Calculated properties

According to LDA, Ir2NbVO8 (Pmmm) has a volume of 10.4 Å³/atom.
According to PET-OMat-S (machine-learned potential), CrAl3 (I4/mmm) has a volume of 14.5 Å³/atom.